DFT results

Crystal, Case, Method, Remark, Result
ScPd/ZnO(10-10) metal-semiconductor junction, -, r2SCAN with HSE06 band edges, this method failed its lab check, n-SBH -0.23 eV; p-SBH 2.73 eV
Be/Ga₂AsSb(110) metal-semiconductor junction, -, r2SCAN with HSE06 band edges, this method failed a lab check: a barrier's change between two contacts on one III–V crystal; this method failed a lab check: a barrier's change between two nitrides or other such compounds on Si or Ge, n-SBH -0.21 eV; p-SBH 0.63 eV
PtSi/Ge(110) metal-semiconductor junction, -, r2SCAN with HSE06 band edges, -, n-SBH 0.62 eV; p-SBH 0.04 eV
interstitial oxygen segregated at the NiSi(010)/Si(001) interface, 1.69×10¹⁴ cm⁻², r²SCAN, another sort of site lies lower; an idealized interface; this method failed its lab check, electron barrier height 0.48 eV; p-type SBH 0.30 eV
LaCu₂/AlN(000-1) metal-semiconductor junction, -, r2SCAN with HSE06 band edges, this method failed its lab check, n-SBH 2.64 eV; p-SBH 2.97 eV
TiSi₂/ZnO(0001) metal-semiconductor junction, -, r2SCAN with HSE06 band edges, this method failed its lab check, n-SBH -0.72 eV; p-SBH 3.22 eV
PdCu₃(100) [Pm-3m] contact on Ba₃SiO₅(001) [I4/mcm], -, r2SCAN+rVV10 with HSE06 band edges, this method failed a lab check: a barrier's change between two metals on one substrate, n-SBH 3.29 eV; p-SBH 1.65 eV
amorphous Nb0.5Zr0.5O1.37N0.59 on monolayer WSe2, -, r2SCAN with hybrid band edges, a learned potential made the glass; this method failed its lab check, E_c(Nb₀.₅Zr₀.₅O₁.₃₇N₀.₅₉) - E_c(WSe₂) -0.256 eV; E_v(WSe₂) - E_v(Nb₀.₅Zr₀.₅O₁.₃₇N₀.₅₉) 1.893 eV